Computed values

[PBEsol] SnSiGe2 (space group Pmm2): isotropic shear modulus μ (Hill approximation) = 40.48 GPa, Hill-averaged Young's modulus = 100.2 GPa, isotropic Poisson ratio (VRH) = 0.237, Vickers hardness predicted by an empirical model = 6.112 GPa, polycrystalline longitudinal sound velocity = 4.903 km s⁻¹, shear sound speed (polycrystalline) = 2.877 km s⁻¹
[revPBE+D3] ordered Cd0.5Zn0.5O (space group #115), +1.5% uniaxial strain along [100], other dimensions held: E(ε) − E(0) = 1.670 meV/atom, σ (uniaxial, tension positive) = 2.262 GPa